MS0 predicts that PbSrPBr (space group R3m, no. 160) has an onset of strong absorption (10 per μm) of 2.591 eV, a reflectance at 589 nm of 26.48 %, a refractive index at 589 nm of 3.118, an extinction coefficient at 589 nm of 0.076, a refractive index at 193 nm of 0.968 and an extinction coefficient at 193 nm of 1.919.